Simulation summary

Q: What does transition-state theory on HSE06-D3(BJ)//r2SCAN+rVV10 give for MoO2Cl2 adsorbed on a full inhibitor layer of benzenethiol (bound by PhSH + OH* → C6H5S* + H2O; 2.7 per nm²) on amorphous Al2O3 with 7.2 OH per nm² (1.11 nm² cell, gas at 10 Pa) (remark: not checked against measurements; one patch of a glass that a learned potential made; the slab has a lower form; with estimated vibrations)?
A: The log10 of the equilibrium fractional coverage by the intact molecule, ignoring reactions (400 °C) is -3.5.

Q: What does r2SCAN-D4/SMD//B3LYP-D4 give for the wet-etch reaction in which aqueous F⁻ breaks the Si-H bond of a Si(GeH₃)₂(OH)-H cluster modeling SiGe (with 3 extra explicit water molecules and 1 M etchant, via an associative route) (remark: this method missed its lab check; the change with temperature is unreliable; rough, as its top isn't a saddle)?
A: The log10 of the Eyring rate per bond in s⁻¹ (80 °C, 1 mol/L of etchant) is -0.5.

Task: estimate the LAK on r2SCAN geometries result for an O atom (bonded to 2 Ga and 1 Zn at 1.79 to 2.37 Å) in a-GaZnO (Ga:Zn = 1:1) (sample 1, generated by quenching, no defect introduced) (remark: such values missed their lab check; a learned potential made the glass).
Answer: quadrupole coupling C_Q of ¹⁷O 3.81 MHz

Q: What does transition-state theory on rev-vdW-DF2//r2SCAN+rVV10 give for the reaction N-H* + Ru(EtCp)2 → N-Ru(EtCp)* + EtCpH (Ru(EtCp)2 = bis(ethylcyclopentadienyl)ruthenium) at a full inhibitor layer of acetic acid (bound by AcOH + NH2* → C2H3O2* + NH3; 4.3 per nm²), less one molecule per cell, on a-Si₃N₄ with 4.3 NH₂/nm² and 4.3 NH/nm² (in-plane cell area 1.16 nm², pressure of the gas 10 Pa) (remark: not checked against measurements; a spectator ligand has slipped on or left its metal; an unconfirmed saddle; its edge-sharing tetrahedra may be unusually reactive; one patch of a glass that a learned potential made; the separated products may be too high; the slab has a lower form; with estimated vibrations)?
A: The log10 of the net rate per site in s⁻¹, ignoring competing reactions (150 °C) is -27.7, the log10 of the net rate per site in s⁻¹, ignoring competing reactions (250 °C) is -22.7 and the log10 of the net rate per site in s⁻¹, ignoring competing reactions (350 °C) is -19.2.

Task: estimate the HSE06-D3(BJ)//r2SCAN+rVV10 result for the reaction Ge2H5* → GeH2* + GeH3* (decomposition of an adsorbed fragment; the group's GeH3 moves to a surface Si atom that is two bonds from its site, and its Ge atom bonds to a surface Si atom that is three or more bonds from its site) at the two atoms of one dimer (Si-Ge2H5 and Si-H) on otherwise clean Si(001)-(2×1) surface (surface supercell of 2.36 nm²) (remark: r2SCAN+rVV10 missed its lab check on barriers; other bonds change too; the path was followed in a higher electronic state; the surface rearranged as it relaxed).
Answer: activation barrier (from the start of the path) 1.49 eV and reverse barrier (from an intermediate) 0.51 eV

Task: estimate the PBEsol on HSE06 geometries result for a V_N-P_N pair in hexagonal GaN (charge 0, spin 1/2, about Cs symmetry, nucleus: Ga with 4 N at 1.93 to 1.94 Å, 6.19 Å from the atom with the most spin).
Answer: quadrupole coupling eQVzz/h of ⁶⁹Ga 3.40 MHz and net spin on the atom (in its Voronoi cell) 0.011 electrons

Q: What does ωB97M(2) with measured sublimation enthalpies and rev-vdW-DF2's formation energy of the solid give for the reaction WCl6(g) + 5/3 Si3H8(g) → WSi2(s) + 3 SiCl2(g) + 20/3 H2(g) (remark: the same calculation in ωB97M-V missed its lab check)?
A: The reaction enthalpy at 298 K is -1.74 eV.

Q: What does RPBE//r2SCAN+rVV10 give for hydroxylated anatase TiO₂ (001) surface, terminal OH density 4.7 nm⁻², following replacement of 3.1 OH nm⁻² by Br (cell area 1.28 nm²)?
A: The shift of the vacuum level from the unmodified surface (against the potential deep in the slab) is 0.59 eV.